AM05 predicts that NiCo3Si4 (R3, rhombohedral) (ε_[0001] = +2.4%, uniaxial) has an electronic density of states near the Fermi level (within about 0.2 eV) of 0.408 states/eV per atom, a strain energy per atom of 5.965 meV/atom and a σ_uniaxial (tensile > 0) of 7.383 GPa.